Formula  Symmetry  Theory  Remark  Orientationally averaged effective hole mass (harmonic average) [m₀]
ordered Mg0.75Hg0.25Se0.25Te0.75  R3m  DFT (PBEsol)  -  0.205
ordered Hf0.25Zr0.25Ti0.5O2  C222  GLLB-SC  doubtful  3.369